| formula | space group | case | method | average DOS within approximately ±0.4 eV of the Fermi level [states/eV per atom] |
|---|---|---|---|---|
| Hf3 Se4 Te4 Ti1 | P3m1 | hafnium-site tantalum (next to 3 Se and 3 Te), 1 in 9 | r²SCAN+D3(BJ)-ATM | 0.360 |
| C2 Hf1 N3 Ti4 | C2/m | - | r2SCAN meta-GGA | 0.319 |
| Ge3Si2C | I-4m2 | - | r2SCAN meta-GGA | 0.047 |
| Mg$_2$Ir$_2$Ga intermetallic | P4/mbm | neutral magnesium-site vacancy, 40-atom cell | GGA-PBEsol | 0.239 |